Relaxed structures from a DFT study of Mn substituting for Ru at the Σ5 (210)[001] symmetric tilt grain boundary in CsCl-type RuAl

They can include metastable forms and reference structures, such as a clean host or a free molecule. Learned potentials proposed many of the starting structures, and made any amorphous part.

A slab (Al102MnRu101, net moment 2.7 μB), relaxed in r2SCAN with the first 36 atoms held:
204
Lattice="8.9491 0 0 0 13.3405 0 0 0 34.93" pbc="T T F"
Al 1.495 3.651 14.6
Al 4.478 3.651 14.6
Al 7.461 3.651 14.6
Ru 0.003 8.196 14.879
Ru 2.986 8.196 14.879
Ru 5.969 8.196 14.879
Ru 0.003 1.522 14.97
Ru 2.986 1.522 14.97
Ru 5.969 1.522 14.97
Al 1.495 12.817 15.51
Al 4.478 12.817 15.51
Al 7.461 12.817 15.51
Ru 1.495 6.225 15.707
Ru 4.478 6.225 15.707
Ru 7.461 6.225 15.707
Ru 0.003 10.901 16.637
Ru 2.986 10.901 16.637
Ru 5.969 10.901 16.637
Al 1.495 8.833 16.731
Al 4.478 8.833 16.731
Al 7.461 8.833 16.731
Al 1.495 2.046 16.805
Al 4.478 2.046 16.805
Al 7.461 2.046 16.805
Ru 0.003 4.036 16.999
Ru 2.986 4.036 16.999
Ru 5.969 4.036 16.999
Al 1.495 5.83 18.106
Al 4.478 5.83 18.106
Al 7.461 5.83 18.106
Al 1.495 12.474 18.094
Al 4.478 12.474 18.094
Al 7.461 12.474 18.094
Ru 0.003 7.904 18.471
Ru 2.986 7.904 18.471
Ru 5.969 7.904 18.471
Al 1.494 0.699 6.54
Al 4.478 0.699 6.54
Al 7.461 0.699 6.54
Al 1.495 7.336 6.5
Al 4.478 7.336 6.501
Al 7.461 7.336 6.5
Ru 0.003 5.449 7.019
Ru 2.986 5.449 7.019
Ru 5.969 5.449 7.019
Ru 0.003 12.149 7.021
Ru 2.986 12.149 7.021
Ru 5.969 12.149 7.021
Al 1.495 3.527 7.738
Al 4.478 3.527 7.738
Al 7.461 3.527 7.738
Al 1.495 10.203 7.706
Al 4.478 10.203 7.706
Al 7.461 10.203 7.706
Ru 0.003 1.567 8.327
Ru 2.986 1.567 8.327
Ru 5.969 1.567 8.327
Ru 0.003 8.224 8.272
Ru 2.986 8.224 8.272
Ru 5.969 8.224 8.272
Al 1.495 6.177 9.001
Al 4.478 6.177 9.001
Al 7.461 6.177 9.001
Al 1.495 12.86 9.025
Al 4.478 12.86 9.025
Al 7.461 12.86 9.025
Ru 0.003 4.186 9.704
Ru 2.986 4.186 9.704
Ru 5.969 4.186 9.704
Ru 0.003 10.868 9.674
Ru 2.986 10.868 9.674
Ru 5.969 10.868 9.674
Al 1.495 8.878 10.322
Al 4.478 8.878 10.322
Al 7.461 8.878 10.322
Al 1.495 2.233 10.421
Al 4.478 2.233 10.421
Al 7.461 2.233 10.421
Ru 0.004 0.225 11
Ru 2.986 0.225 11
Ru 5.97 0.225 11
Ru 0.004 6.862 10.974
Ru 2.986 6.862 10.974
Ru 5.97 6.862 10.974
Al 1.495 4.878 11.65
Al 4.478 4.878 11.65
Al 7.461 4.878 11.65
Al 1.495 11.549 11.64
Al 4.478 11.549 11.64
Al 7.461 11.549 11.64
Ru 0.004 9.561 12.336
Ru 2.986 9.561 12.336
Ru 5.97 9.561 12.336
Ru 0.004 2.963 12.468
Ru 2.987 2.963 12.469
Ru 5.97 2.963 12.469
Al 1.495 7.555 12.891
Al 4.478 7.555 12.891
Al 7.461 7.555 12.891
Al 1.495 0.892 12.957
Al 4.478 0.892 12.957
Al 7.461 0.892 12.957
Ru 0.003 12.207 13.645
Ru 2.986 12.207 13.645
Ru 5.969 12.207 13.644
Ru 0.004 5.592 13.73
Ru 2.986 5.592 13.73
Ru 5.97 5.592 13.73
Al 1.495 10.282 14.361
Al 4.478 10.282 14.361
Al 7.461 10.282 14.361
Ru 0.003 1.188 18.532
Ru 2.986 1.187 18.533
Ru 5.97 1.187 18.533
Al 1.494 3.24 19.198
Al 4.478 3.239 19.199
Al 7.461 3.24 19.198
Al 7.461 9.866 19.25
Al 1.495 9.865 19.25
Al 4.478 9.865 19.251
Ru 0.004 5.191 19.944
Ru 2.986 5.19 19.944
Ru 5.97 5.19 19.944
Ru 0.004 11.815 19.919
Ru 2.986 11.815 19.919
Ru 5.971 11.815 19.919
Al 1.492 0.506 20.575
Al 4.478 0.505 20.576
Al 7.464 0.506 20.575
Al 1.493 7.211 20.562
Al 4.478 7.21 20.563
Al 7.463 7.211 20.562
Ru 0.003 2.505 21.19
Ru 2.986 2.506 21.191
Ru 5.969 2.506 21.19
Ru 0.003 9.174 21.224
Ru 2.985 9.17 21.225
Ru 5.971 9.171 21.225
Al 1.494 4.487 21.916
Al 4.478 4.49 21.914
Al 7.462 4.487 21.916
Al 4.478 11.145 21.943
Al 1.489 11.142 21.954
Al 7.467 11.142 21.954
Ru 0.003 6.515 22.576
Ru 2.984 6.516 22.572
Ru 5.972 6.517 22.572
Ru 0.004 13.146 22.567
Ru 2.981 13.147 22.56
Ru 5.975 13.147 22.559
Al 1.49 1.825 23.185
Al 4.479 1.823 23.182
Al 7.466 1.825 23.186
Al 1.494 8.501 23.219
Al 4.478 8.497 23.219
Al 7.461 8.501 23.22
Ru 0.003 3.818 23.891
Ru 2.988 3.819 23.887
Ru 5.967 3.819 23.887
Ru 2.989 10.454 23.939
Ru 5.967 10.454 23.939
Ru 0.004 10.451 23.973
Al 1.497 5.821 24.508
Al 4.478 5.832 24.505
Al 7.458 5.821 24.508
Al 4.478 12.475 24.542
Al 1.488 12.462 24.573
Al 7.468 12.461 24.572
Ru 0.004 1.113 25.183
Ru 2.985 1.123 25.168
Ru 5.973 1.122 25.169
Ru 0.004 7.798 25.348
Ru 2.986 7.802 25.354
Ru 5.967 7.801 25.355
Al 1.497 3.069 25.832
Al 4.48 3.071 25.834
Al 7.459 3.07 25.833
Al 1.517 9.858 25.934
Al 4.479 9.856 25.928
Al 7.44 9.856 25.933
Ru 0.005 5.124 26.502
Ru 2.989 5.124 26.485
Ru 5.969 5.128 26.487
Ru 3.006 11.914 26.624
Ru 5.954 11.914 26.625
Ru 0.005 11.857 26.736
Al 1.499 0.563 27.186
Al 4.479 0.574 27.179
Al 7.459 0.563 27.186
Ru 1.482 7.093 27.296
Ru 4.469 7.083 27.327
Ru 7.475 7.095 27.296
Ru 0.004 2.548 27.845
Ru 2.989 2.547 27.85
Ru 5.97 2.547 27.852
Ru 2.967 9.121 27.913
Ru 5.994 9.116 27.913
Mn 0.008 9.011 28.173
Al 1.506 4.468 28.389
Al 4.479 4.481 28.385
Al 7.453 4.47 28.389
Al 4.48 11.044 28.417
Al 1.61 11.117 28.433
Al 7.35 11.113 28.432
